Simulation summary

Task: estimate the DFT (r2SCAN) result for hexagonal ZrCo6Si6 (P6/mmm).
Answer: D(E) averaged from about 0.4 eV below to about 0.4 eV above EF 0.535 states/eV per atom

Task: estimate the DFT (LDA) result for rhombohedral NaHg (R-3m) (under an applied pressure of 4 GPa) (remark: doubtful: the average over energy may be far from the value at the Fermi level itself, and can even change the other way).
Answer: D(E) averaged from about 0.4 eV below to about 0.4 eV above EF 0.368 states/eV per atom